First-principles data

HfO2:Sr (Pca2₁, 3.12% cation-site substitution, 1.56% of O sites vacant for charge balance), (111) film, biaxial strain ε = 0%, one quasi-random cation arrangement in a Hf31SrO63 cell by PBEsol (remark: not checked against measurements) => a 5.240 Å, b-axis lattice constant 5.024 Å, c 5.065 Å
C11b Ti2Pd, after r2SCAN structural relaxation by PBEsol => mean Fermi velocity vF 4.53 ×10⁵ m/s
CCHCHCCHC* → CCHCHC* + CHC* on the Si-terminated C49-TiSi2(021) surface (a < c < b) by r2SCAN+rVV10//rev-vdW-DF2 (remark: the same calculation in rev-vdW-DF2 missed its lab check) => ETS − EIS, with the adsorbed reactant as initial state 1.37 eV
tetragonal MoSi2 [I4/mmm], free-standing (110) slab, 0.68 nm thick,, thickness: 3 atomic layers, adsorbate: O (ordered, top side only), coverage: 5.6 atoms/nm² by r2SCAN (remark: this method missed its lab check on elements' work functions) => average work function of the top and bottom surfaces 4.40 eV
orthorhombic YNiGa4 [Cmcm], geometry optimized at the r²SCAN level, axis convention a < c < b by PBEsol => Sharvin conductance per unit area through the (001) plane 0.518 ×10¹⁵ S/m², Sharvin conductance per unit area through the (100) plane 0.535 ×10¹⁵ S/m², Sharvin conductance per unit area through the (010) plane 0.371 ×10¹⁵ S/m², Sharvin conductance per unit area through the (110) plane 0.524 ×10¹⁵ S/m², Sharvin conductance per unit area through the (101) plane 0.523 ×10¹⁵ S/m², Sharvin conductance per unit area through the (011) plane 0.492 ×10¹⁵ S/m²
amorphous InGaZnO4, O atom (bonded to 3 In; 3.59 Å from the defect) at an O vacancy (charge +2; the missing O was bonded to 2 In, 1 Ga and 1 Zn; nearest metals In at 2.3 Å, In at 2.3 Å, Zn at 2.5 Å, Ga at 2.9 Å and Ga at 3.2 Å) by LAK on r2SCAN geometries (remark: such values missed their lab check; a learned potential made the glass) => ¹⁷O C_Q 4.98 MHz
trigonal W2C [P-31m], vacancy-mediated silicon diffusion, W-site substitutional–vacancy pair, vacancy also on the W site by r2SCAN => Q_Bader(Si), lowest-energy state 0.82 e, Si magnetic moment in the lowest-energy configuration 0.0 μB, ΔV_rel (ground state) -3.9 Å^3, d_min(Si-C) in the lowest-energy configuration 1.90 Å, d_min(Si-W) in the lowest-energy configuration 2.46 Å
Si substituting for Mo at the coincidence interface of tetragonal MoSi2(110) with Ti(0001), a single antisite atom per 0.71 nm², 4:9 in-plane cell ratio, misoriented by 0.1°, Ti strained 2.8%/2.5% by RPBE (remark: not checked against measurements; an idealized interface, with no sites tried inside the Ti) => impurity segregation energy at the most favourable site with respect to a substitutional lattice site in bulk MoSi2 (negative = exothermic) -4.37 eV